DFT results

Calculations on a (100) film of Ag2 Y3 (t ≈ 8 Å, outermost Ag atoms replaced with Cu) with PBE yield an average nearest-neighbor distance of 2.890 Å, a thickness excluding van der Waals radii of 6.234 Å and a substituent–host nearest-neighbor distance in the film of 2.802 Å.

Calculations on GaIn3O6 in R3 with PBEsol yield a lattice constant a of 5.392 Å, a unit cell dimension c of 14.23 Å, a crystal density of 7.092 g/cm3, an average nearest-neighbor distance of 2.050 Å and an average distance between In and its 6 nearest neighbours of 2.193 Å.

With AM05, we obtain for a (11-20)-oriented C1 N3 Zr4 surface in R-3m (t<sub>film</sub> = 8.2 Å) an electronic density of states near the Fermi level (within about 0.2 eV) of 0.384 states/eV per atom.

With PBEsol, we obtain for the (100) surface of RbAuO2 in Cmcm (7.1 Å film) an electron affinity (EA) of 2.9 eV.

Calculations on a sheet of Ge1 Hg2 O4 in Fddd (2-layer slab) with LDA yield an electron affinity (EA) of 4.8 eV.

With r2SCAN, we obtain for a (110) film of Li (lithium) (thickness ≈ 10 Å) an electronic density of states near the Fermi level (within about 0.2 eV) of 0.466 states/eV per atom.

With PBE, we obtain for a sheet of Bi1 S3 Sb3 Se1 Te2 an E<sub>mix</sub> (reference: BiSb<sub>3</sub>Se<sub>4</sub>Te<sub>2</sub> and BiSb<sub>3</sub>S<sub>4</sub>Te<sub>2</sub> sheets of the same type) of -1.144 meV atom⁻¹.

With PBE, we obtain for a (110)-oriented N3 Na1 Si2 surface in Cmc2<sub>1</sub> (t<sub>film</sub> = 14.3 Å) an ionization energy of 4.4 eV.

With HSEsol, we obtain for a (010)-oriented Cd2 Hg3 Se2 Te3 surface in Cm (t<sub>film</sub> = 4.6 Å) an ionization energy of 5.8 eV.

With PBE, we obtain for Co1 Fe1 Mn1 in P3m1 (remark: doubtful: it includes the strain energy of another functional's geometry) a formation enthalpy of 0.1 eV per atom.

With PBEsol, we obtain for a (110)-oriented Heusler MnNi<sub>2</sub>Sn surface in Fm-3m (t<sub>film</sub> = 8.4 Å) a computed band gap of 0.0 eV.

With PBE+D3(BJ), we obtain for a sheet of Hf4 S3 Se5 in Cm (1 monolayer) (remark: doubtful) an effective mass of electrons of 0.34 mₑ.

With PET-OMAD-S (machine-learned potential), we obtain for Ge1 Pt6 Si1 Ta1 in P-6 a G<sub>VRH</sub> of 46.60 GPa, a Young's modulus (Voigt–Reuss–Hill average) of 130.3 GPa, a C<sub>11</sub> of 287.8 GPa, a C<sub>12</sub> of 204.5 GPa, a C<sub>13</sub> of 193.4 GPa and a C<sub>33</sub> of 213.2 GPa.

Calculations on a neutral S vacancy (site 4 of 4) in Mo3 Nb1 S8 in Pmm2 (relative to the pure elements, supercell of 24 atoms) with r2SCAN+D3(BJ) yield an energy of formation of 3.5 eV.

With vdW-DF-cx, we obtain for a (0001) film of Ru (ruthenium) (t ≈ 8 Å, outermost Ru atoms replaced with Ir) an electronic density of states near the Fermi level (within about 0.2 eV) of 0.899 states/eV per atom.

Calculations on O4 Ta1 Ti1 in P2<sub>1</sub>/c with PBE yield a cell volume per atom of 11 Å^3/atom.